First-principles data

Boltzmann equation in r²SCAN+rVV10 gives KLaPbSn2Te5 (R3m, rhombohedral) (temperature: 300) a mean lattice thermal conductivity at 300 K by the Boltzmann equation in r2SCAN of 1.04 W/(m K), a lattice thermal conductivity in its worst direction at 300 K by the Boltzmann equation in r2SCAN of 0.66 W/(m K), a ratio of the best direction's lattice thermal conductivity to the worst's at 300 K by the Boltzmann equation in r2SCAN of 1.85, a mean width of the phonons, as a share of their frequency, at 300 K by the Boltzmann equation in r2SCAN of 2.29 % and a share of the lattice thermal conductivity that is tunnelling between modes at 300 K by the Boltzmann equation in r2SCAN of 15.23 %.